Calculated properties

Sr2MgAlIn2 in Cm was studied in MACE-MPA-0 (machine-learned potential), where its Voigt–Reuss–Hill shear modulus equals 20.07 GPa, its modulus of elasticity (Hill average) equals 49.79 GPa, its Γ-point frequency of the computational cell's topmost phonon branch equals 212.3 cm^-1, its mixing energy relative to Sr2MgIn3 and Sr2MgAl3 in the Cm structure equals -3.394 meV/atom, its VRH Poisson's ratio equals 0.240 and its polycrystalline longitudinal sound velocity equals 3.675 km s⁻¹.
Within PET-OMat-S (machine-learned potential), ordered Mg0.5Zn0.5S0.25Te0.75 in Pm is found to have a lowest q = 0 optical phonon frequency ν_opt (minus sign if imaginary) of 33.52 cm^-1.